{"formula": "Mn2CSb", "sg": "P6_3/mmc", "xc": "GGA-PBEsol", "calculated band gap [eV]": 0.00}